DFT results

When O diffusion along the [12̄10] symmetric tilt boundary with a (202̄1) boundary plane in hcp Ru is calculated with PBEsol (remark: the same calculation in r2SCAN missed its lab check), the relative energy of substitutional O, referenced to the most stable O state there is 0.27 eV and the relative stability of the O interstitial (energy above the lowest-energy O state there) is 0.00 eV.

When O diffusion in bulk bcc Ta is calculated with RPBE (remark: the same calculation in r2SCAN missed its lab check), the relative energy of substitutional O, referenced to the most stable O state there is 1.92 eV and the relative stability of the O interstitial (energy above the lowest-energy O state there) is 0.00 eV.

We ran PBEsol on O transport along the coincidence interface of Mo(110) with TaN(0001) of WC type, N-terminated (15:14 heterointerface supercell, azimuthal angle 0.4°, misfit strain of 1.4% and -0.7% accommodated in TaN) (remark: the same calculation in r2SCAN missed its lab check; an idealized interface) and found that its relative energy of substitutional O, referenced to the most stable O state there is 1.01 eV.

We ran PBEsol on O diffusion along the W Σ13(431)[1̄11] symmetric tilt GB (bcc) (remark: the same calculation in r2SCAN missed its lab check) and found that its relative energy of substitutional O, referenced to the most stable O state there is 0.97 eV and its relative stability of the O interstitial (energy above the lowest-energy O state there) is 0.00 eV.